According to TASK on r2SCAN+rVV10 geometries, a shorted Hf0.5Zr0.5O2 FeCAP (Pca21 phase, (001) orientation) with TiC(110) on both sides (8 cation planes thick, ordered alloy, rock-salt TiC strained to fit the film, single domain, polarization counted from cubic fluorite) (remark: the same calculation in HSE06 missed its lab check; an electrode reconstructed; an interface reacted) has a φBn at the interface where P points from the electrode into the film of 2.11 eV, a Schottky barrier for electrons ΦBn (P toward the contact) of 1.41 eV, a hole barrier Φh at the interface with negative bound polarization charge of 3.24 eV and a hole Schottky barrier height with polarization pointing toward the interface of 3.93 eV. At the HSE06 level, the Ta_Ga defect in ZB gallium monoarsenide (lowest-energy configuration for each charge state) shows a relaxation volume in charge state +1 with the Fermi level at the valence band maximum of 8.9 Å^3, an Ω_rel for q = +1 with EF at the conduction-band minimum of 27.7 Å^3, a biaxial strain coefficient of the defect formation energy ((001) plane, tensile positive), lowest value over all orientations, charge state +1, Fermi energy at the valence-band edge of -57 meV/%, a biaxial strain coefficient of the defect formation energy ((001) plane, tensile positive), highest value over all orientations, charge state +1, Fermi energy at the valence-band edge of -25 meV/%, a rate of change of the formation energy with uniaxial-stress tensile strain along [110], q = +1, Fermi energy at the valence band edge, lowest value over orientations of -28 meV/% and a maximum strain derivative of the defect formation energy over orientations, uniaxial tension along [110], charge state +1, Fermi level at the VBM of -12 meV/%. According to r2SCAN+rVV10, Mo(CO)6 on the 2×1 Si(100) surface, each dimer half NH2- and half H-terminated, with the NH2 ends all on one side of the row (not dissociated, surface concentration 0.85E14 cm-2) has a d_min(O_ads···Si_surf), nonbonded of 3.03 angstrom. At the HSE06 level, V_As near the interface of coherently strained In0.5Al0.5As on In0.5Ga0.5As(001) (6.6 Å deep in In0.5Ga0.5As from interface 1, site coordinated by 2 Ga and 2 In) (remark: one site in one model) shows a total spin moment in charge state +3 of 0.00 Bohr magnetons and a shortest In-In distance across the vacancy in charge state +3 of 4.97 angstrom. According to HSE06, Mn on Ga's site next to interstitial Li in wurtzite GaN (P63mc) (in its lowest form at each charge) (remark: not checked against measurements) has a relaxation volume in charge state +1 with the Fermi level at the valence band maximum of 6.1 Å^3, an Ω_rel for q = +1 with EF at the conduction-band minimum of 12.2 Å^3, a slope of defect formation energy vs. (001) biaxial tensile strain, charge state +1, Fermi level at VBM of -135 meV/%, a rate of change of the formation energy with uniaxial-stress tensile strain along [100], q = +1, Fermi energy at the valence band edge, lowest value over orientations of -85 meV/% and a maximum strain derivative of the defect formation energy over orientations, uniaxial tension along [100], charge state +1, Fermi level at the VBM of -16 meV/%. According to r2SCAN+rVV10//rev-vdW-DF2, BH3 adsorbed on Ru(10-15) precovered with 2.4 Me-amd per nm² (1.69 nm² cell, Me-amd: N,N'-dimethylacetamidinate) (remark: the same calculation in rev-vdW-DF2 missed its lab check on clean surfaces; the clean surface's cell may differ in width) has an adsorption energy difference from the bare surface (positive if weaker) of 0.27 eV. At the RPBE level, a single F adatom on Os(0001) (remark: not checked against measurements) shows an adatom adsorption energy E_ads (gas-phase atom as zero, negative if bound) of -3.680 eV. According to RPBE//r2SCAN+rVV10, the reaction B-O-H* + GaMe3 → B-O-GaMe2* + CH4 (next cycle's ligand exchange; following O-H* + BCl3 → O-BCl2* + HCl and then O-BCl2* + H2O → O-BCl(OH)* + HCl and then O-BCl(OH)* + H2O → O-B(OH)2* + HCl; the grafted B is bonded to one O of the surface) on α-cristobalite SiO2(101) with a single-silanol density of 4.9 nm⁻² (A_cell = 1.63 nm²) (remark: not checked against measurements) has an E_ads before reaction (negative = bound) of 0.14 eV, a reaction energy from separated reactants to separated products of -0.97 eV, a reaction energy at the best site found, after byproduct desorption and relative to the separated reactants of -0.96 eV, a reaction energy ΔE from non-interacting reactants to adsorbed products, desorption not included of -0.77 eV and a desorption energy E_des of the gaseous product of -0.20 eV.